Computed values

compound, case, functional, remark, Fermi-referenced Ru 3d5/2 XPS binding energy calibrated to a single measured peak [eV], Ru 3d5/2 binding energy shift relative to the substrate peak [eV]
Ru(0001) with 1 ML of H in fcc sites, "surface Ru atom (bonded to 2 H and 9 Ru, and to Mo of the adsorbate; 0.7 Å above the adsorbate-free surface's top heavy atom) beside reacted Mo(NMe2)4 (turned into C8H25MoN4 (with H from the slab, on Ru)), coverage 0.99 per nm²", RPBE ΔSCF on r2SCAN+rVV10 geometries, "its lab check passed, but had no case like this; other products may be lower", 279.99, -0.01